First-principles data

hexagonal niobium disilicide, Ta atom occupying a Nb lattice site (TaNb), 16.7% Ta doping; DFT-PBE; near-Fermi-level density of states (DOS, window half-width ≈ 0.4 eV): 0.320 states/eV per atom
NbMoTe4 (P-6m2), with +2.4% equibiaxial strain applied parallel to (0001); r2SCAN+rVV10; near-Fermi-level density of states (DOS, window half-width ≈ 0.4 eV): 0.417 states/eV per atom
Ta3W3C5 (Cm); DFT-PBEsol; near-Fermi-level density of states (DOS, window half-width ≈ 0.4 eV): 0.394 states/eV per atom
D024 TiPd3 (P6_3/mmc); DFT-PBE; near-Fermi-level density of states (DOS, window half-width ≈ 0.4 eV): 0.362 states/eV per atom
Be2TaVB2 (P-6m2), Mn atom occupying a vanadium lattice site (Mn_V), 1 in every 4 substituted; DFT-PBEsol; near-Fermi-level density of states (DOS, window half-width ≈ 0.4 eV): 0.259 states/eV per atom; spin polarization around the Fermi energy: 17.42 %; total spin moment ms of the cell: 1.071 μ_B; highest spin moment of any atom: 1.191 μ_B
NbW2MoSe8 (Pmm2); GFN1-xTB (tight binding); near-Fermi-level density of states (DOS, window half-width ≈ 0.4 eV): 0.308 states/eV per atom
Ti3CoPt2GeSi2 (Amm2); DFT-PBE (remark: doubtful: the average over energy may be far from the value at the Fermi level itself, and can even change the other way); near-Fermi-level density of states (DOS, window half-width ≈ 0.4 eV): 0.740 states/eV per atom
TaRe (Cmmm), Mo atom occupying a Re lattice site (MoRe), 1 in every 16 substituted; DFT (r2SCAN); near-Fermi-level density of states (DOS, window half-width ≈ 0.4 eV): 0.487 states/eV per atom
alpha-elemental tantalum; DFT (r2SCAN); near-Fermi-level density of states (DOS, window half-width ≈ 0.4 eV): 1.218 states/eV per atom
Hf2Ti2C3N (R-3m); DFT-PBE; near-Fermi-level density of states (DOS, window half-width ≈ 0.4 eV): 0.160 states/eV per atom
Co3Ni2Si10 (C2/m); DFT (r2SCAN); near-Fermi-level density of states (DOS, window half-width ≈ 0.4 eV): 0.204 states/eV per atom
HfZrCN (R3m), Nb atom occupying a Zr lattice site (NbZr), 1 in every 7 substituted; DFT-PBE; near-Fermi-level density of states (DOS, window half-width ≈ 0.4 eV): 0.254 states/eV per atom
GaAl5P6 (C2/m); DFT-PBE; near-Fermi-level density of states (DOS, window half-width ≈ 0.4 eV): 0.211 states/eV per atom
Ti2CoAl3 (P4mm); DFT (r2SCAN); near-Fermi-level density of states (DOS, window half-width ≈ 0.4 eV): 0.771 states/eV per atom
Rb3As (trirubidium arsenide) (P6_3/mmc); SCAN (remark: doubtful); near-Fermi-level density of states (DOS, window half-width ≈ 0.4 eV): 0.085 states/eV per atom
VMoB4 (Pmmm), Ti atom occupying a vanadium lattice site (Ti_V), 1 in every 4 substituted; r2SCAN+SOC; near-Fermi-level density of states (DOS, window half-width ≈ 0.4 eV): 0.406 states/eV per atom
Ta3CN2 (R32), Ti atom occupying a Ta lattice site (TiTa), 1 in every 12 substituted; r2SCAN+SOC; near-Fermi-level density of states (DOS, window half-width ≈ 0.4 eV): 0.473 states/eV per atom
MoCrC2 (P6_3/mmc), Hf atom occupying a Mo lattice site (HfMo), 1 in every 8 substituted; DFT-PBEsol; near-Fermi-level density of states (DOS, window half-width ≈ 0.4 eV): 0.400 states/eV per atom
RuCo6 (C2/m), Al atom occupying a Co lattice site (AlCo) (next to 10 Co and 2 Ru), 4.17% Al doping; DFT-PBEsol; near-Fermi-level density of states (DOS, window half-width ≈ 0.4 eV): 1.425 states/eV per atom; spin polarization around the Fermi energy: -21.07 %; total spin moment ms of the cell: 30.56 μ_B; highest spin moment of any atom: 1.598 μ_B
V2Sn2S6TeSe (P3m1); rVV10; near-Fermi-level density of states (DOS, window half-width ≈ 0.4 eV): 0.443 states/eV per atom; spin polarization around the Fermi energy: 74.35 %; highest spin moment of any atom: 1.139 μ_B
Si3C (P-4m2); DFT-PBE; near-Fermi-level density of states (DOS, window half-width ≈ 0.4 eV): 0.144 states/eV per atom
Hf2CN (P4/mmm); DFT (r2SCAN); near-Fermi-level density of states (DOS, window half-width ≈ 0.4 eV): 0.207 states/eV per atom; highest Gamma-point phonon wavenumber of the calculated cell: 581.1 1/cm; enthalpy of mixing ΔH_mix from the Fm-3m end members HfC and HfN: -74.63 meV atom⁻¹
Nb2Cr2CN (P4mm), Ti substituting for Cr (next to 1 C), 1 in 8; DFT-PBEsol; near-Fermi-level density of states (DOS, window half-width ≈ 0.4 eV): 0.497 states/eV per atom
TaSiC2 (P63mc), N substituting for C (next to 3 Si and 1 Ta), 25% N; DFT (LDA); near-Fermi-level density of states (DOS, window half-width ≈ 0.4 eV): 0.488 states/eV per atom
Ge3C (P-4m2), Ga atom occupying a Ge lattice site (GaGe) (site 2 of 4), 16.7% Ga doping; DFT (LDA); near-Fermi-level density of states (DOS, window half-width ≈ 0.4 eV): 0.144 states/eV per atom
Ti2HfCN2 (Imm2), Zr atom occupying a Ti lattice site (ZrTi) (site 2 of 2), 1 in every 10 substituted; r2SCAN+rVV10; near-Fermi-level density of states (DOS, window half-width ≈ 0.4 eV): 0.330 states/eV per atom
TaNbP2 (Cm), neutral missing P atom (VP) (site 2 of 6), calculated in a cell of 36 atoms; DFT (r2SCAN); near-Fermi-level density of states (DOS, window half-width ≈ 0.4 eV): 0.282 states/eV per atom
ZrTi2PtSi4 (Pm), Ge atom occupying a Si lattice site (GeSi) (site 1 of 4), 1 in every 16 substituted; DFT-PBEsol; near-Fermi-level density of states (DOS, window half-width ≈ 0.4 eV): 0.597 states/eV per atom
HfNbCrN3 (P3m1), neutral missing Cr atom (VCr), calculated in a cell of 24 atoms; DFT-PBE; near-Fermi-level density of states (DOS, window half-width ≈ 0.4 eV): 0.275 states/eV per atom
Ge3CSi12 (R3); GFN1-xTB (tight binding); near-Fermi-level density of states (DOS, window half-width ≈ 0.4 eV): 0.242 states/eV per atom; enthalpy of mixing ΔH_mix from the R-3 end members GeSi3 and CSi3: 41.64 meV atom⁻¹
TaWSe2Te2 (P3m1), neutral Te self-interstitial (Te_i), calculated in a cell of 24 atoms; rev-vdW-DF2 (remark: doubtful: the cells may differ in a second way, such as a distortion that only some of them made, so their differences needn't come from the stated change); near-Fermi-level density of states (DOS, window half-width ≈ 0.4 eV): 0.194 states/eV per atom
Mg3Ni20B6 (Fm-3m), Co substituting for Ni (14-fold site), 1 in 20; RPBE (remark: doubtful); near-Fermi-level density of states (DOS, window half-width ≈ 0.4 eV): 0.776 states/eV per atom; spin polarization around the Fermi energy: -13.08 %